First-principles data

formula & space group & case & method & remark & computed smallest direct gap [eV] & hole mass (harmonic mean over directions) [m_e] \\
\hline
orthorhombic MgCd$_3$Se$_3$Te & No. 38 & at the lattice parameters of MgZn$_3$Se$_3$Te & HSEsol & doubtful: a control may not isolate what it is meant to, or may not be quite as described & 1.591 & 0.325 \\